MnP-type MoAs in Pnma, +1.5% uniaxial strain along [010]; vdW-DF3-opt1; density of states within about 0.2 eV of the Fermi level: 0.597 states/eV per atom
MnP-type palladium monosilicide in Pnma, under 3 GPa pressure; DFT (PBEsol); density of states within about 0.2 eV of the Fermi level: 0.235 states/eV per atom
tetragonal TiNiCo2 in P4/mmm; AM05; density of states within about 0.2 eV of the Fermi level: 0.924 states/eV per atom; mean Fermi velocity: 2.355 10⁵ m/s; spin polarisation near the Fermi level: -57.50 %; largest spin moment on one atom: 0.917 μB
orthorhombic Co2S in Cmcm, [001]–[100] shear strain: +3%; rev-vdW-DF2; density of states within about 0.2 eV of the Fermi level: 1.042 states/eV per atom; energy relative to the unstrained cell: 4.644 meV/atom; shear stress: 3.563 GPa
tetragonal Sr2RhCdN in P4/mmm; DFT-LDA; density of states within about 0.2 eV of the Fermi level: 0.379 states/eV per atom
Au4Ga3Bi3 in P3m1; DFT (PBEsol); density of states within about 0.2 eV of the Fermi level: 0.389 states/eV per atom; shear modulus (Hill average): 12.52 GPa; Young's modulus (Hill average): 35.70 GPa; elastic constant C11: 103.6 GPa; elastic constant C12: 76.85 GPa; elastic constant C13: 66.42 GPa
tetragonal SrNiHgGa2 in P4/mmm; rSCAN; density of states within about 0.2 eV of the Fermi level: 0.523 states/eV per atom
trigonal Ru2AgCu5 in P3m1, constrained to the Ru2NiCu5 lattice; DFT-LDA (remark: doubtful: the average over energy may be far from the value at the Fermi level itself, and can even change the other way); density of states within about 0.2 eV of the Fermi level: 0.771 states/eV per atom
hexagonal BaSn in P6_3/mmc, constrained to the BaBi lattice; optPBE-vdW (remark: doubtful); density of states within about 0.2 eV of the Fermi level: 1.765 states/eV per atom
Hf2OF5 in Immm; LAK; density of states within about 0.2 eV of the Fermi level: 0.348 states/eV per atom
tetragonal Fe3Pt2Pd3 in P-4m2, +1.5% isotropic strain within the (001) plane; DFT (PBEsol); density of states within about 0.2 eV of the Fermi level: 0.938 states/eV per atom; spin polarisation near the Fermi level: -45.61 %; largest spin moment on one atom: 3.017 μB; energy relative to the unstrained cell: 4.576 meV/atom; mean in-plane stress, positive in tension: 3.374 GPa
orthorhombic Bi (elemental bismuth) in Pnma, input space group Pnma, No. 62; DFT (r2SCAN) (remark: doubtful: the k-mesh, or the interpolation on it, may be too coarse); density of states within about 0.2 eV of the Fermi level: 0.427 states/eV per atom; mean Fermi velocity: 6.240 10⁵ m/s